Calculated properties

transition-state theory on optB88-vdW//r2SCAN+rVV10 gives MoF6 adsorbed on a full inhibitor layer of pyridine (bound by pyridine → C5H4N* + ½ H2; 4.5 per nm²) on clean TiN(100) surface (cell footprint 1.78 nm², gas pressure set to 10 Pa) (remark: not checked against measurements; each molecule is taken to wait as the bound ion; its electronic state is in doubt; the adsorbed precursor is ionized, so this holds only at about one per cell; with estimated vibrations) a log10 of the equilibrium fractional coverage by the intact molecule, ignoring reactions (400 °C) of 0.0.
rev-vdW-DF2 predicts that SiH2F2 adsorbed on Mo(321) (remark: some starts fell apart, so it may be short-lived) has a zero-point energy change on adsorption of -0.07 eV, a net Bader charge on the adsorbate of -0.72 e, a work function change on adsorption (one adsorbate per 1.11 nm²) of 0.35 eV and a highest harmonic wavenumber of the adsorbate of 1514 cm-1.
rev-vdW-DF2 predicts that the reaction SiHOC(CH3)(CHC(CH3)(O))* → acac* + SiH* on Co(0001) (acac: acetylacetonate) has a O-Si distance in the transition state (breaking bond) of 2.27 Å, a magnitude of the transition state's imaginary frequency (rigid slab) of 85 cm-1, a net Bader charge on the adsorbate in the transition state of -0.68 e and a zero-point correction to the forward barrier of -0.02 eV.
HSE06 on r2SCAN geometries predicts that an O atom (bonded to 1 In and 2 Ga at 1.86 to 2.12 Å) in InGaZnO₄ quenched into the amorphous state at 270 K ps⁻¹ (pristine, quenched model 6) (remark: such values missed their lab check; a learned potential made the glass) has a quadrupole coupling C_Q of ¹⁷O of 5.77 MHz.